Simulation summary

AlGa3Ru6Eu10 (space group R3) | PBE+U | total magnetic moment per atom 3.49 μ_B/atom
YScFe4 (space group F-43m) | GGA-PBEsol | total magnetic moment per atom 0.89 μ_B/atom